Nb3Mo4 (R3m, rhombohedral) / PBEsol / N(E) within ~0.2 eV of E_F: 0.539 states/eV per atom / Hill shear modulus: 98.06 GPa / polycrystalline Young's modulus (Hill): 258.8 GPa / elastic modulus C11: 362.6 GPa / elastic modulus C12: 167.0 GPa / elastic modulus C13: 189.7 GPa
Pt6CdAg3 (Pm, monoclinic), (010) plane strained biaxially by +0.75% / r²SCAN+SOC / N(E) within ~0.2 eV of E_F: 0.540 states/eV per atom
Hf2MoAu (P4/mmm) / mBEEF / N(E) within ~0.2 eV of E_F: 0.701 states/eV per atom / average Fermi velocity: 4.376 10⁵ m/s
Sr2Mg2SiGe (P4mm), -2.25% uniaxial strain along [110], other dimensions held / TM / N(E) within ~0.2 eV of E_F: 0.102 states/eV per atom / strain-induced change in total energy: 3.927 meV/atom / uniaxial stress (tension positive): -2.402 GPa
TaNbSi2As2 (P4mm, tetragonal) / r2SCAN / N(E) within ~0.2 eV of E_F: 0.215 states/eV per atom / unscreened plasma energy averaged over polarisation directions: 2.281 eV / ab-plane unscreened plasma frequency: 2.255 eV / Drude plasma frequency for light polarized along c: 2.334 eV / directionally averaged resistivity–mean free path product: 43.28 10⁻¹⁶ Ω m² / (ρλ)_ab: 42.46 10⁻¹⁶ Ω m²
TiAl3-type TaPt3 / r²SCAN+SOC / N(E) within ~0.2 eV of E_F: 0.368 states/eV per atom
Ag2In2Se3S (Pm) / OFR2 / N(E) within ~0.2 eV of E_F: 0.051 states/eV per atom
SrAuSi (P6_3/mmc, hexagonal) / r²SCAN+D3(BJ) / N(E) within ~0.2 eV of E_F: 0.627 states/eV per atom
Sc2AsSe (P63/mmc) / r2SCAN / N(E) within ~0.2 eV of E_F: 0.492 states/eV per atom
Mo5Nb3 (P4/mmm, tetragonal), with the lattice vectors of Ta5Nb3 / PBEsol / N(E) within ~0.2 eV of E_F: 0.552 states/eV per atom
quaternary Heusler MnCoNiSn (F-43m), -1% biaxial strain in the (001) plane / AM05 / N(E) within ~0.2 eV of E_F: 0.841 states/eV per atom / average Fermi velocity: 3.345 10⁵ m/s / electron spin polarization in an energy window around E_F: -42.47 % / maximum local spin moment: 3.320 Bohr magnetons / strain-induced change in total energy: -0.280 meV/atom / average in-plane stress (tensile positive): 0.286 GPa
SrZn (Cmcm, orthorhombic) / r²SCAN+D3(BJ) / N(E) within ~0.2 eV of E_F: 0.880 states/eV per atom / average Fermi velocity: 3.938 10⁵ m/s
LaGe (Pnma, orthorhombic), with the lattice vectors of ZrGe / LDA / N(E) within ~0.2 eV of E_F: 0.789 states/eV per atom
Ag2SiSn (P4/mmm, tetragonal) / LDA / N(E) within ~0.2 eV of E_F: 0.348 states/eV per atom
NbW (Fd-3m, cubic) / LDA / N(E) within ~0.2 eV of E_F: 0.579 states/eV per atom / average Fermi velocity: 8.159 10⁵ m/s
MgZrCo (Cmcm, orthorhombic), pressure: 9 GPa / PBEsol / N(E) within ~0.2 eV of E_F: 0.691 states/eV per atom
CrO (P42/mmc) / PBEsol+SOC (remark: not the ground state) / N(E) within ~0.2 eV of E_F: 0.615 states/eV per atom / maximum local spin moment: 2.868 Bohr magnetons / maximum absolute local orbital moment: 0.024 Bohr magnetons
Ti2CrN (R-3m, rhombohedral), with the lattice vectors of Zr2CrN / HSE06 / N(E) within ~0.2 eV of E_F: 0.501 states/eV per atom / electron spin polarization in an energy window around E_F: 14.01 % / maximum local spin moment: 4.510 Bohr magnetons
Ta2WSiC4 (P3m1, trigonal), (0001) plane strained biaxially by -0.8% / PBEsol / N(E) within ~0.2 eV of E_F: 0.486 states/eV per atom / strain-induced change in total energy: 1.587 meV/atom / average in-plane stress (tensile positive): -2.649 GPa
Pd2CuAl (Cmmm, orthorhombic) / LDA (VWN) / N(E) within ~0.2 eV of E_F: 0.285 states/eV per atom / average Fermi velocity: 7.638 10⁵ m/s
anti-CdI2-type Ti2O, uniaxial strain ε = -1% along [1-100] / GFN1-xTB (tight binding) / N(E) within ~0.2 eV of E_F: 2.300 states/eV per atom / average Fermi velocity: 0.792 10⁵ m/s / strain-induced change in total energy: 0.681 meV/atom / uniaxial stress (tension positive): -1.851 GPa
AuCu (Pmmn, orthorhombic) / HSE06 (remark: doubtful: it relaxed to a cell whose proportions differ from the given one's by over 8%) / N(E) within ~0.2 eV of E_F: 0.207 states/eV per atom / average Fermi velocity: 12.27 10⁵ m/s
CaCu2Zn3 (P6/mmm) / HISS / N(E) within ~0.2 eV of E_F: 0.341 states/eV per atom
VWO2 (R-3m, rhombohedral) / r2SCAN / N(E) within ~0.2 eV of E_F: 0.670 states/eV per atom / average Fermi velocity: 3.387 10⁵ m/s
2H-VTe2 / r²SCAN+rVV10 / N(E) within ~0.2 eV of E_F: 0.168 states/eV per atom / electron spin polarization in an energy window around E_F: 55.87 % / maximum local spin moment: 1.218 Bohr magnetons
LaYCd2 (Fm-3m, cubic) / r²SCAN+SOC / N(E) within ~0.2 eV of E_F: 1.169 states/eV per atom / average Fermi velocity: 2.655 10⁵ m/s
IrAl2 (Fm-3m, cubic) / PBEsol / N(E) within ~0.2 eV of E_F: 0.416 states/eV per atom / average Fermi velocity: 8.516 10⁵ m/s / unscreened plasma energy averaged over polarisation directions: 7.254 eV / directionally averaged resistivity–mean free path product: 8.907 10⁻¹⁶ Ω m²
Ag5Zn (P-6m2) / LAK / N(E) within ~0.2 eV of E_F: 0.289 states/eV per atom
MgTaIr2 (P4/mmm, tetragonal) / PBEsol / N(E) within ~0.2 eV of E_F: 0.561 states/eV per atom / average Fermi velocity: 5.881 10⁵ m/s / Hill shear modulus: 88.09 GPa / polycrystalline Young's modulus (Hill): 226.1 GPa / elastic modulus C11: 297.3 GPa / elastic modulus C12: 119.3 GPa
Hf3C2 (R3m) / HISS / N(E) within ~0.2 eV of E_F: 0.410 states/eV per atom
BaAuIn2Ge (I4mm, tetragonal), with the lattice vectors of BaAuAl2Ge / r²SCAN+D3(BJ) / N(E) within ~0.2 eV of E_F: 0.251 states/eV per atom
Mo3Ru4Al (Cmmm, orthorhombic), with the lattice vectors of Ta3Ru4Al / AM05 / N(E) within ~0.2 eV of E_F: 1.054 states/eV per atom